r²SCAN run on ScZr2Ga2 intermetallic (P4/mbm), (301) slab finished: surface energy = 1.83 J/m²
r²SCAN run on ScCu3Ga2 intermetallic (P63/mmc), (11-20) slab finished: surface energy = 1.34 J/m²
r²SCAN+rVV10 run on Ta5W4 (I4/mmm), (301) surface finished: surface energy = 3.33 J/m²
r²SCAN run on (110)-oriented SrLaEuNbO6 surface (P-1) (remark: may be polar) finished: surface energy = 0.98 J/m²
r²SCAN run on (110)-oriented Ti4CN surface (Imma) finished: surface energy = 1.92 J/m²
r²SCAN run on MnFe14Al intermetallic (Cmmm), (112) slab finished: surface energy = 2.49 J/m²
r²SCAN run on (001)-oriented monoclinic Rb2MoO4 surface finished: surface energy = 0.21 J/m²
r²SCAN run on zirconium rhodium boride ZrRh3B (Pm-3m), (310) slab finished: surface energy = 2.30 J/m²
r²SCAN run on scandium titanium nitride ScTi4N5 (I4/m), (310) slab finished: surface energy = 1.46 J/m²
r²SCAN+rVV10 run on (150)-oriented beta-MoB surface finished: surface energy = 3.39 J/m²
r²SCAN+rVV10 run on (10-1)-oriented LiBaB3S6 surface (Cc) finished: surface energy = 0.45 J/m²
r²SCAN+rVV10 run on HfCu intermetallic (P4/nmm), (102) slab finished: surface energy = 2.22 J/m²
r²SCAN run on MnFeGa (Pnma), (201) surface finished: surface energy = 1.69 J/m²
r²SCAN+rVV10 run on barium scandium telluride Ba3ScTe5 (P63/mcm), (21-30) slab finished: surface energy = 0.55 J/m²
r²SCAN run on MgNb2O6 (Pbcn), (011) surface (remark: perhaps lowered by a distortion) finished: surface energy = 1.11 J/m²
r²SCAN run on ScHfSn (P63/mmc), (11-20) surface finished: surface energy = 1.21 J/m²
r²SCAN run on Ti3VMo intermetallic (P21/m), (10-3) slab finished: surface energy = 2.16 J/m²
r²SCAN run on sodium chromium oxide Na2CrO4 (Cmcm), (010) slab, NSP calculation (remark: may be polar) finished: surface energy = 1.22 J/m²
r²SCAN+rVV10 run on mercury cadmium telluride HgCdTe2 (R3m), (11-20) slab finished: surface energy = 0.31 J/m²
r²SCAN run on Na2MgHf(PO4)2(SO4) (Cc), (10-1) slab finished: surface energy = 0.70 J/m²
r²SCAN run on tantalum zinc nitride Ta3Zn2N (P4132), (211) slab finished: surface energy = 2.71 J/m²
r²SCAN run on ScAg3 intermetallic (Pmmn), (010) slab finished: surface energy = 1.24 J/m²
r²SCAN run on scandium nickel iridium silicide ScNiIrSi3 (I4/mmm), (001) slab, NSP calculation finished: surface energy = 1.84 J/m²
r²SCAN run on Zr3AlO (Pm-3m), (100) surface finished: surface energy = 1.32 J/m²